r2SCAN+rVV10 run on Nd2(C2O4)3·6H2O (01-1) (P-1), outermost layer a half-occupied layer of C2H4, subsurface O finished: workfunction = 2.5 eV